Computed values

| Formula | Symmetry | Theory | Remark | Bulk elastic modulus [GPa] |
|---|---|---|---|---|
| InSnTe | R-3m | SevenNet-l3i5+D3(BJ) (machine-learned potential) | - | 27 |
| Ir3WO8 | Immm | MACE-MPA-0 (machine-learned potential) | - | 258 |
| tetragonal IrPd | I4₁/amd | SevenNet-0 (machine-learned potential) | - | 230 |
| Ca5Ga4Ge | P4/mmm | PET-OMat-S (machine-learned potential) | doubtful: it relaxed to a cell whose proportions differ from the given one's by over 8% | 38 |